Computed values

According to PBE0, Pb3SnSeTe3(110) (P4/mmm, No. 123) (16.1 Å film) has a theoretical minimum direct band gap of 1.184 eV.
According to PBEsol, Mg2SnZn9O12 (P31m, No. 157) has a cell volume per atom of 12.3 A^3/atom.